Simulation summary

Compound  Symmetry  System  Theory  Remark  Result
MgGeSe₂  P6₃mc  -  r2SCAN+rVV10  -  lowest optical phonon at the zone centre (negative if imaginary) 18.98 cm⁻¹
ordered Si₀.₄₃₇₅Ge₀.₅₆₂₅  P3m1  +2.4% uniaxial deformation along [0001]  PBEsol  -  lowest optical phonon at the zone centre (negative if imaginary) 36.98 cm⁻¹
NaSbSe₂  R3̄m  -  r2SCAN  -  lowest optical phonon at the zone centre (negative if imaginary) 48.07 cm⁻¹
LaRh₂Si₂N  I4/mmm  ε_biax = +4.5% in the (100) plane  HSE06  -  lowest optical phonon at the zone centre (negative if imaginary) 90.66 cm⁻¹
ordered Hg₀.₂₅Zn₀.₇₅Se  R3m  -  r2SCAN  -  lowest optical phonon at the zone centre (negative if imaginary) 23.73 cm⁻¹; lattice thermal conductivity across the c axis at 300 K 2.852 W/(m K)
AuZnGe  F-43m  -  r2SCAN  -  lowest optical phonon at the zone centre (negative if imaginary) 130.1 cm⁻¹; electron-phonon coupling constant λ 0.664; electrons' mean free path at 300 K 8.514 nm
1T-PtTe₂  -  +0.5% uniaxial deformation along [112̄0]  HSE06  -  lowest optical phonon at the zone centre (negative if imaginary) 114.7 cm⁻¹
Mg₂Zn₃Al  R3̄m  ε_biax = -1.6% in the (0001) plane  r2SCAN  -  lowest optical phonon at the zone centre (negative if imaginary) 81.42 cm⁻¹
Mg₄HgZnTe₆  P3m1  -  PBEsol  -  lowest optical phonon at the zone centre (negative if imaginary) 16.90 cm⁻¹
MnB  Cmcm  -  HSE06  doubtful  lowest optical phonon at the zone centre (negative if imaginary) 265.4 cm⁻¹
W₃Ir₅  Amm2  -  PBEsol  -  lowest optical phonon at the zone centre (negative if imaginary) 104.0 cm⁻¹
Ga₅PAs₃Sb  Imm2  -  PET-OMat-S (machine-learned potential)  -  lowest optical phonon at the zone centre (negative if imaginary) 50.26 cm⁻¹
SrCa₂Ga₄  Immm  -  HSE06  -  lowest optical phonon at the zone centre (negative if imaginary) 69.26 cm⁻¹
HfSTe  P3̄m1  -  rVV10  -  lowest optical phonon at the zone centre (negative if imaginary) 21.23 cm⁻¹
ordered PbGe₀.₂₅Sn₀.₇₅  Amm2  -  MACE-MPA-0 (machine-learned potential)  -  lowest optical phonon at the zone centre (negative if imaginary) 14.23 cm⁻¹
Cu₂CdZrS₂Se₂  Fmm2  -  r2SCAN  -  lowest optical phonon at the zone centre (negative if imaginary) 50.82 cm⁻¹